Simulation summary

compound, space group, case, theory, remark, "Δρ0,avg/c in the dilute limit [μΩ cm per at.%]"
Zr4Al3, P6/mmm, "interstitial N next to a vacancy of Zr, vacancy on the 2d Zr site", LAK + defect scattering theory, not checked against measurements; probably only metastable against splitting into two defects, 70.4